DFT results

monoclinic Mo<sub>3</sub>Se<sub>2</sub>S<sub>2</sub>Te<sub>2</sub> (Cm, monoclinic)
functional: rVV10
hole mass (harmonic mean over directions): 1.019 m_e

rhombohedral Cr<sub>3</sub>S<sub>4</sub> (R-3, rhombohedral)
functional: SevenNet-0 (machine-learned potential)
bulk modulus: 39 GPa

BaYSe2F (P4/mmm)
functional: DFT (r2SCAN)
elastic constant C13: 17.49 GPa
elastic constant C33: 155.2 GPa
elastic constant C44: 20.54 GPa
Poisson's ratio (Hill average): 0.263
longitudinal speed of sound in a polycrystal: 4.613 km/s
transverse speed of sound in a polycrystal: 2.618 km/s

C40 TaSi2 (P6422)
functional: HSE12s
density of states within about 0.2 eV of the Fermi level: 0.270 states/eV per atom

2H-niobium(IV) sulfide, +0.75% uniaxial deformation along [1-100]
functional: MS1
density of states within about 0.2 eV of the Fermi level: 0.891 states/eV per atom

In5SiS4 (I4/m), on the lattice of Sc5SiS4
functional: DFT (r2SCAN)
density of states within about 0.2 eV of the Fermi level: 0.214 states/eV per atom

MgMnW2O8 (P2), spins 120° spiral
functional: DFT (r2SCAN)
largest spin moment on one atom: 4.055 μB
energy relative to the parallel start: -9.270 meV per Mn atom

tetragonal Pd<sub>7</sub>W (I4/mmm, tetragonal)
functional: vdW-DF3-opt1
volume: 14.8 Å³ per atom

tetragonal Sn<sub>4</sub>Fe (P4/mcc, tetragonal), ε<sub>biax</sub> = +1% in the (001) plane
functional: DFT (r2SCAN)
remark: doubtful
volume: 23.0 Å³ per atom

C12H16Cl2AuN4O2 (P-1, No. 2), 4 GPa
functional: BEEF-vdW
remark: doubtful: the average over energy may be far from the value at the Fermi level itself, and can even change the other way
density of states within about 0.4 eV of the Fermi level: 0.073 states/eV per atom

triclinic C<sub>4</sub>N<sub>5</sub>Se<sub>3</sub> (P-1, triclinic), under biaxial strain of +2% in the (001) plane, other dimensions fixed
functional: r2SCAN+rVV10
energy relative to the unstrained cell: 1.837 meV/atom
mean in-plane stress, positive in tension: 0.919 GPa

cubic titanium(III) phosphide (Fm-3m, cubic)
functional: HSE12s
volume: 15.0 Å³ per atom